Simulation summary

crystal  space group  case  theory  remark  result  expt.
Cr4AgZnSe8  I-4m2  Br incorporated on the Se sublattice (next to 1 Ag and 3 Cr), 1 in every 16 substituted  DFT-PBEsol  -  density of states within about 0.4 eV of the Fermi level 0.265 states/eV per atom; spin polarisation near the Fermi level 78.18 %; net spin moment of the cell 23.02 μB; largest spin moment on one atom 2.882 μB  -
NbNi2Zn3  P4/mmm  Pt incorporated on the Ni sublattice, 1 in every 8 substituted  MACE-MPA-0 (machine-learned potential)  -  substitution energy -0.60 eV  -
hcp gold  P63/mmc  (11-20) surface plane, 5.7 Å thick layer  DFT (r2SCAN)  -  work function 5.09 eV  Au (phase not stated): work function = 5.1 eV (measured in UHV)
Ta4Nb2C3  P3m1  N incorporated on the C sublattice (site 1 of 3), 1 in every 12 substituted  DFT-PBEsol  -  density of states within about 0.4 eV of the Fermi level 0.342 states/eV per atom  -
Mg3ZnCd2Se3Te3  Cm  -  PET-MAD-S 1.6 (machine-learned potential)  -  shear modulus (Hill average) 16.57 GPa; Young's modulus (Hill average) 44.19 GPa; highest zone-centre vibration of the computed cell 262.2 cm⁻¹; energy of mixing from MgCdSeTe and MgZnSeTe in the R3m structure -1.522 meV/atom; Poisson's ratio (Hill average) 0.334; longitudinal speed of sound in a polycrystal 3.804 km/s  -
Ca3Al2Si2  Immm  (100) surface, 10.2 Å film  DFT (r2SCAN)  -  calculated band gap 0.00 eV  -
Hf2PSe2  R-3m  -  DFT (r2SCAN)  doubtful: it includes the strain energy of another functional's geometry  formation energy -1.50 eV/atom  -
Na6CrFeSi2C2O14  Pm  -  PET-OMat-S+D3(BJ) (machine-learned potential)  not the ground state  volume 11.7 Å³/atom  -
Sc3PtAu2In3  P31m  -  DFT (r2SCAN)  -  lattice constant a 7.628 Å; lattice constant c 3.573 Å  -
Cd5B3O9F  Cm  neutral Cd vacancy defect (next to 6 O), 36-atom host supercell, chemical potentials taken from the elemental phases  MACE-MPA-0 (machine-learned potential)  -  formation energy 3.69 eV  -
MgHg2Te3  Imm2  (010) surface plane, 6.9 Å thick layer  hybrid DFT (HSE06)  -  ionization energy 5.86 eV  -
Nb3Se5  P1  Cl substituting for Se (site 4 of 10), 1 in 30  BLYP  doubtful: it includes the strain energy of another functional's geometry  substitution energy 0.38 eV  -
Ti5TaAl6  Cmmm  neutral Ti vacancy defect (next to 8 Al and 4 Ti), 36-atom host supercell, chemical potentials taken from the elemental phases  optB88-vdW  doubtful: it includes the strain energy of another functional's geometry  formation energy 1.79 eV  -
3C-silicon carbide  F-43m  vanadium incorporated on the Si sublattice, 3.7% V doping  DFT (r2SCAN)  -  lattice constant a 4.366 Å; mean distance from the doped site to its 4 nearest neighbours 1.961 Å; change in volume per atom 0.664 %  -
H2CuSeO5  P-1  -  PBEsol+D3(BJ)  doubtful: the run may have ended in a false, metastable or unconverged electronic or spin state  calculated widest gap near the Fermi level 1.867 eV; calculated gap between filled and empty levels 0.000 eV  -
LaCoGeN  P4/nmm  neutral Co vacancy, 32-atom cell, from the pure elements  DFT (r2SCAN)  -  formation energy 1.38 eV  -
LaY4P5  Immm  (100) surface plane, 8.0 Å thick layer  DFT-PBEsol  -  surface energy 1.50 J/m2  -
Sc3In3Al2N8  P3m1  Co substituting for Al (site 2 of 2), 1 in 4  PET-OMat-S (machine-learned potential)  -  substitution energy 4.43 eV  -
ordered Cd0.6Hg0.4Se  R3m  (11-20) surface plane, 8.6 Å thick layer  HSEsol  -  calculated smallest direct gap 1.685 eV  -
Ti2TaNbC2  P3m1  -  HSEsol  -  density of states within about 0.4 eV of the Fermi level 0.512 states/eV per atom  -
Mn3AlB4  Pmmm  Ga substituting for B (8-fold site), 1 in 16  DFT-PBEsol  -  density of states within about 0.4 eV of the Fermi level 0.563 states/eV per atom; spin polarisation near the Fermi level 10.88 %; net spin moment of the cell 8.284 μB; largest spin moment on one atom 1.571 μB  -
Ti6MoCo5  C2/m  -  r2SCAN+rVV10  doubtful: the cells may be in different spin or electronic states, so their differences needn't come from the stated change  density of states within about 0.4 eV of the Fermi level 0.922 states/eV per atom  -
Tl3InTe2  Cm  -  PET-OMAD-S (machine-learned potential)  -  shear modulus (Hill average) 9.07 GPa; Young's modulus (Hill average) 23.90 GPa; highest zone-centre vibration of the computed cell 116.1 cm⁻¹; energy of mixing from In2Te and Tl2Te in the P63/mmc structure 0.550 meV/atom; Poisson's ratio (Hill average) 0.318; longitudinal speed of sound in a polycrystal 2.031 km/s  -
Ge2N2O  Cm  Zn incorporated on the Ge sublattice, 1 in every 12 substituted  r2SCAN+D3(BJ)-ATM  -  calculated widest gap near the Fermi level 2.118 eV; calculated gap between filled and empty levels 0.560 eV  -
HfTiGe  P31m  neutral Ge vacancy defect (next to 3 Hf and 6 Ti), supercell size: 27 atoms  DFT-PBEsol  -  density of states within about 0.4 eV of the Fermi level 0.749 states/eV per atom  -
V2PdCu  P4/mmm  neutral vanadium vacancy defect, supercell size: 32 atoms  DFT (r2SCAN)  -  mean outward shift of the defect site's first shell of neighbours -0.020 Å; largest shift of a host atom 0.080 Å  -
Sr2Sc2Bi2S  I4/mmm  neutral S vacancy defect, 35-atom host supercell, chemical potentials taken from the elemental phases  r2SCAN+SOC  doubtful: it includes the strain energy of another functional's geometry  formation energy 4.02 eV  -
BiF3 (bismuth trifluoride)  P-3c1  -  hybrid DFT (HSE06)  -  lattice constant a 7.065 Å; lattice constant c 7.177 Å; density 8.542 g/cm³; mean distance to the nearest neighbour 2.384 Å; shortest distance between two atoms 2.358 Å  BiF3 (phase not stated): density = 8.3 g/cm³
YPd7  Fm-3m  neutral Pd vacancy (next to 10 Pd and 2 Y), 32-atom cell, Pd-rich  hybrid DFT (HSE06)  doubtful: it includes the strain energy of another functional's geometry  formation energy 1.24 eV  -
Ba2Ag3Al4Sn  C222  In incorporated on the Al sublattice (site 3 of 3), 1 in every 12 substituted  DFT (r2SCAN)  -  lattice constant a 6.513 Å; lattice constant b 6.540 Å; lattice constant c 11.52 Å; mean distance from the doped site to its 5 nearest neighbours 2.967 Å; change in volume per atom 1.280 %  -
RuZn3  -  thin (100)-oriented layer, thickness ~7 Å, Li replacing the outermost Zn atoms  hybrid DFT (HSE06)  -  calculated band gap 0.00 eV  -
HfZr2Rh3  -  (001) film, about 15 Å thick (on the ordered crystal's own axes), with Co for the outermost Rh  hybrid DFT (HSE06)  -  density of states within about 0.2 eV of the Fermi level 0.376 states/eV per atom  -